DFT results

In31VTe16S32 (Cm) was studied in HSE06, where its calculated band gap equals 2.32 eV.
Within HSE06, monoclinic HgGd2O4 (C2/m, #12) is found to have a calculated band gap of 3.71 eV.
Within HSEsol, monoclinic ordered Ba0.25Ca1.75SnSe4 (C2/m, #12) is found to have a calculated band gap of 1.14 eV.
Sr5Sn2P6 (Pbam) was studied in DD-r²SCANH with spin-orbit coupling, where its calculated band gap equals 1.19 eV.